At the the study of adsorption in HSE06 (starting from r2SCAN's structures) level, the L12 TiAl3 (111) surface (space group Pm-3m, #221) shows a ΔE_H* (HSE06) of -0.20 eV, a ΔE_N* (HSE06) of -1.12 eV and an E_ads(H) − E_ads(N) (HSE06) of 0.92 eV.
According to the study of adsorption in HSE06 (starting from r2SCAN's structures), the cubic zinc molybdenum nitride Zn3MoN4 (100) surface (space group P-43m, #215) (slab: large) has a ΔE_H* (HSE06) of -0.61 eV.
At the the study of adsorption in HSE06 (starting from r2SCAN+rVV10's structures) level, the tetragonal AgAlSiTe4 (100) surface (space group I-4, #82) (slab: large) (remark: at this coverage) shows a ΔE_H* (HSE06) of 0.13 eV.